First-principles data

r²SCAN+rVV10 predicts that amorphous La₀.₅₂Hf₀.₄₈O₁.₇₄ (remark: a learned potential made the glass; this method failed its lab check; its conductivities tend to be low) has a Allen-Feldman thermal conductivity (600 K) of 0.829 W/(m K).
r²SCAN+rVV10 predicts that amorphous Hf₀.₅₃Sc₀.₄₇O₁.₇₇ (remark: a learned potential made the glass; this method failed its lab check; its conductivities tend to be low) has a Allen-Feldman thermal conductivity (600 K) of 1.05 W/(m K).
r²SCAN+rVV10 predicts that amorphous Si₀.₆₄Al₀.₃₆O₁.₈₂ (remark: a learned potential made the glass; this method failed its lab check; its conductivities tend to be low) has a Allen-Feldman thermal conductivity (600 K) of 1.12 W/(m K).
r²SCAN+rVV10 gives amorphous Si₀.₅₈La₀.₁₆Ti₀.₁₅B₀.₁₁O₁.₈₆ (remark: a learned potential made the glass; this method failed its lab check; its conductivities tend to be low) a Allen-Feldman thermal conductivity (600 K) of 0.820 W/(m K).
r²SCAN+rVV10 gives amorphous InGaOx (In:Ga = 95:5) (remark: a learned potential made the glass; this method failed its lab check; its conductivities tend to be low) a Allen-Feldman thermal conductivity (100 K) of 0.440 W/(m K), a Allen-Feldman thermal conductivity (150 K) of 0.574 W/(m K), a Allen-Feldman thermal conductivity (200 K) of 0.665 W/(m K), a Allen-Feldman thermal conductivity (250 K) of 0.728 W/(m K), a Allen-Feldman thermal conductivity (400 K) of 0.821 W/(m K) and a Allen-Feldman thermal conductivity (500 K) of 0.848 W/(m K).
r²SCAN+rVV10 gives amorphous Si42Al34Mg24 oxide (remark: a learned potential made the glass; this method failed its lab check; its conductivities tend to be low) a Allen-Feldman thermal conductivity (600 K) of 1.30 W/(m K).
r²SCAN+rVV10 gives amorphous Al₀.₆₂La₀.₃₈O₁.₅ (remark: a learned potential made the glass; this method failed its lab check; its conductivities tend to be low) a Allen-Feldman thermal conductivity (600 K) of 1.01 W/(m K).
r²SCAN+rVV10 predicts that amorphous Si₀.₉₂Sr₀.₀₈O₁.₉₂ (remark: a learned potential made the glass; this method failed its lab check; its conductivities tend to be low) has a Allen-Feldman thermal conductivity (600 K) of 1.07 W/(m K).
r²SCAN+rVV10 gives amorphous Ge–Sb–Te (27.3 at.% Ge, 18.2 at.% Sb and 54.5 at.% Te) (remark: a learned potential made the glass; this method failed its lab check; its conductivities tend to be low) a Allen-Feldman thermal conductivity (100 K) of 0.147 W/(m K), a Allen-Feldman thermal conductivity (150 K) of 0.152 W/(m K), a Allen-Feldman thermal conductivity (200 K) of 0.155 W/(m K), a Allen-Feldman thermal conductivity (250 K) of 0.156 W/(m K), a Allen-Feldman thermal conductivity (400 K) of 0.157 W/(m K) and a Allen-Feldman thermal conductivity (500 K) of 0.157 W/(m K).
r²SCAN+rVV10 predicts that amorphous Si–C (73 at.% Si and 27 at.% C, 2.199 g/cc) (remark: a learned potential made the glass; this method failed its lab check; its conductivities tend to be low) has a Allen-Feldman thermal conductivity (600 K) of 0.734 W/(m K).
r²SCAN+rVV10 predicts that amorphous Ti₀.₈₈Mg₀.₁₂O₁.₈₈ (remark: a learned potential made the glass; this method failed its lab check; its conductivities tend to be low) has a Allen-Feldman thermal conductivity (100 K) of 0.568 W/(m K), a Allen-Feldman thermal conductivity (150 K) of 0.842 W/(m K), a Allen-Feldman thermal conductivity (200 K) of 1.04 W/(m K), a Allen-Feldman thermal conductivity (250 K) of 1.18 W/(m K), a Allen-Feldman thermal conductivity (400 K) of 1.40 W/(m K) and a Allen-Feldman thermal conductivity (500 K) of 1.47 W/(m K).
r²SCAN+rVV10 predicts that amorphous In₂O₃–SnO₂–ZnO (69.1 mol% In₂O₃, 14.1 mol% SnO₂, 16.7 mol% ZnO) (remark: a learned potential made the glass; this method failed its lab check; its conductivities tend to be low) has a Allen-Feldman thermal conductivity (100 K) of 0.453 W/(m K), a Allen-Feldman thermal conductivity (150 K) of 0.595 W/(m K), a Allen-Feldman thermal conductivity (200 K) of 0.693 W/(m K), a Allen-Feldman thermal conductivity (250 K) of 0.759 W/(m K), a Allen-Feldman thermal conductivity (400 K) of 0.858 W/(m K) and a Allen-Feldman thermal conductivity (500 K) of 0.887 W/(m K).